Simulation summary

compound, symmetry, method, remark, alloy formation enthalpy from the F-43m parent compounds ZnS and HgS [meV per atom]
Zn3HgS4, #215, MACE-MPA-0 (machine-learned potential), -, 19.68
ZnHgS2, #115, r²SCAN0, doubtful: it includes the strain energy of another functional's geometry, 15.17